* MnBi2Te4 in R-3m, sheet, 2 layers: vdW-DF-C09 magnetic moment 0.71 μB per atom
* AlGaAs2 in P-4m2, (100) surface, 14.3 Å film: PET-OMAD-S (machine-learned potential) surface energy 0.71 J/m²
* NiAgIn3 in P3m1, (11-20) surface, 7.0 Å film: GGA-PBE surface energy 0.59 J/m²
* L12 ZrIr3 in Pm-3m, (111) surface, 9.2 Å film: GGA-PBE mean distance to the nearest neighbour 2.748 Å, distance between the film's outermost nuclei 6.859 Å, shortest distance between two atoms 2.729 Å
* actinium dihydride(111) surface in Fm-3m, cubic, 6.7 Å film: r²SCAN surface energy 0.65 J/m²
* InGaNAs in P3m1, (11-20) surface, 7.4 Å film: GGA-PBE mean distance to the nearest neighbour 2.170 Å, distance between the film's outermost nuclei 6.954 Å, shortest distance between two atoms 1.924 Å
* InAl2 in P-3m1: GGA-PBE volume 20.4 Å³ per atom
* SnGe$_3$Te$_4$ in R3m, rhombohedral: GGA-PBEsol energy of mixing from GeTe and SnTe in the R3m structure 24.04 meV/atom
* RbAu4In2 in I4/mcm, neutral In-on-Au antisite, 28-atom cell, from the pure elements: r2SCAN+D4 (remark: doubtful: it includes the strain energy of another functional's geometry) formation energy -0.03 eV
* SnGeTe2 in R3m, Sb substituting for Ge (site 1 of 2), 1 in 8: GGA-PBEsol lattice constant a 4.322 Å, lattice constant c 42.73 Å, mean distance from the doped site to its 6 nearest neighbours 3.072 Å, change in volume per atom 0.511 %
* tungsten disulphide, neutral W-on-S antisite (W$_{\mathrm{S}}$) in a sheet, 36-atom cell: GGA-PBE net spin moment of the cell 2 μB, largest spin moment on one atom 1.226 μB
* HfWC, slab model of the (11-20) surface, about 8 Å thick, with Nb for the outermost Hf: rev-vdW-DF2 work function 3.95 eV